DFT results

| Formula | Space group | Case | Functional | Remark | Result |
|---|---|---|---|---|---|
| amorphous multicomponent oxide with In, Ga and Zn cations in a mole ratio of 5:1:3 | - | O atom (of a hydroxyl; neighbours Zn at 2.04 Å (which has 4 O), Zn at 2.04 Å (4 O), In at 2.26 Å (6 O); H at 0.978 Å; 0.98 Å from the defect) at interstitial H (charge -1; as a hydroxyl; nearest metals Zn at 2.6 Å, In at 2.6 Å, Ga at 2.6 Å, Zn at 2.6 Å and Ga at 2.7 Å) | r2SCAN ΔSCF | a learned potential made the glass; it may ionize in a larger cell; metals trap two of the electrons, and in HSE06 such forms are almost never as stable as charge +1; includes a lasting rearrangement of the glass; without the cell's charged background, about 0.2 eV higher per unit of positive charge | core-electron binding energy shift ΔCEBE of O 1s from the O mean in the defect-free film 1.08 eV |
| TiTaN2 | I41/amd | migration of the Bi_N–V_N pair, an ordered alloy | PBEsol on r2SCAN geometries | not checked against measurements; activation energies built on it missed their lab check | activation energy for migration in the [010] direction 2.78 eV; upper bound on the migration barrier for three-dimensional diffusion 2.90 eV; highest transition-state energy among the impurity hops, referenced to the ground-state impurity–vacancy complex 1.59 eV |
| compacted amorphous SiO2 | - | reaction Si-O + NH3 → Si-NH2 + H-O of one molecule with one Si-O bond, at one 1.62 Å bond picked as typical, with the attacked Si bonded to 4 O, and the leaving O to 2 Si at an angle of 125° to the bond | r2SCAN+rVV10 | this method missed its lab check on reaction energies; the glass is a bond-switching model; other bonds change too | change in Gibbs free energy on reaction at 1 bar per gaseous species and 25 °C 1.89 eV; change in Gibbs free energy on reaction at 1 bar per gaseous species and 400 °C 2.55 eV; change in Gibbs free energy on reaction at 1 bar per gaseous species and 900 °C 3.37 eV |
| amorphous multicomponent oxide with In, Ga and Zn cations in a mole ratio of 1:3:2 | - | Zn atom (bonded to 5 O at 1.97 to 2.27 Å), defect-free, quenched sample 6 | LAK on r2SCAN geometries | such values missed their lab check; a learned potential made the glass | zinc-67 quadrupolar coupling C_Q 23.2 MHz |
| gaseous CoCp(PMe3) | - | name: (cyclopentadienyl)(trimethylphosphine)cobalt | PBE0-D3(BJ)//ωB97X-D3(BJ) | not checked against measurements; more diffuse functions might bind the anion more; the ion is at best metastable; a dipole-bound anion wouldn't show in this basis | EA (adiabatic) -0.25 eV |
| Mo | Im-3m | Ga on Mo's site at the ⟨100⟩ edge dislocation, Burgers vector ⟨100⟩, line along ⟨011⟩, glide plane (011), one defect per 8.9 Å of line | DFT (PBEsol) | the same calculation in r2SCAN missed its lab check in other metals | dislocation binding energy Eb (Eb > 0 means attraction) 1.20 eV |
| alpha-alumina | - | Ir_Al, charge +2, spin 1, about C1 symmetry, nucleus: O with 3 Al at 1.91 to 2.12 Å and 1 Ir at 1.96 Å, 1.96 Å from the atom with the most spin | DD-PBE0 on HSE06 geometries | - | ¹⁷O isotropic hyperfine coupling constant -4.33 MHz; anisotropic ¹⁷O hyperfine coupling constant b (A∥ = a + 2b) -6.16 MHz; nuclear quadrupole coupling constant of ¹⁷O -4.88 MHz; local spin population from Voronoi analysis 0.060 electrons |
| hydrolytic splitting of the Ge–Ge bond of the Ge model cluster GeH(OH)2-GeH3 in water with the help of H3PO4 | - | 3 further explicit waters, etchant at 1 mol/L, direct path with no adduct | ωB97M-V/C-PCM//B3LYP-D4 | this method missed its lab check; the change with temperature is unreliable; ωB97M-V's barriers for Ge and SiGe are far above those from measured etch rates | log10(k_Eyring/s⁻¹) per bond at 80 °C with 1 mol/L etchant -11.6; log10(k_Eyring/s⁻¹) per bond at 160 °C with 1 mol/L etchant -8.9 |
| ordered Hf0.5Zr0.5O2 | Pc | nearest-neighbor La_Zr–V_O pair, polar orthorhombic phase, Hf and Zr in alternate (001) planes, charge 0, spin 1/2, on the O site with 1 Hf and 2 Zr at a mean 2.11 Å, about C1 symmetry, nucleus: O with 2 Zr at 2.11 to 2.34 Å and 2 Hf at 2.16 to 2.20 Å, 2.2 Å from the atom with the most spin | hybrid DFT (HSE06) | - | oxygen-17 hyperfine interaction tensor eigenvalue closest to zero -9.20 MHz; ¹⁷O principal hyperfine coupling constant (middle by magnitude) -9.43 MHz; largest-magnitude principal value of the ¹⁷O hyperfine tensor -25.1 MHz; A_iso^core(¹⁷O) 3.40 MHz |
| zinc-blende BN | - | Zn on B's site, charge +1, spin 1, about C3v symmetry, nucleus: Zn with 4 N at 1.79 to 1.83 Å, part of the defect, 1.83 Å from the atom with the most spin | PBEsol on HSE06 geometries | - | zinc-67 nuclear quadrupole coupling constant (NQCC) -35.1 MHz; local spin population from Voronoi analysis 0.129 electrons |
| SiH3(NMe2) adsorbed on fluorinated MgO(111), with 13.1 bridging F per nm² | - | coverage 1.09 per nm², intact | r2SCAN+rVV10 | - | shortest nonbonded N···Mg distance between adsorbate N and surface Mg 3.58 Å |
| V_O defect in the interface region of Al2SiO5 on GaN(0001) | - | 3.0 Å into the amorphous Al2SiO5 from interface 1, the Ga face, (0001), of GaN against Al2SiO5, at a site bonded to 1 Al + 1 Si | hybrid DFT (HSE06) | one site in one model; a metastable level; this method missed its lab check; includes rebonding | ε_vert(+1→0) − E_VBM(GaN) 3.45 eV; E_relax after vertical transition (+1 → 0) 1.98 eV; offset ΔQ of the potential energy minima in the configuration coordinate diagram, +1/0 10.0 amu^½ Å |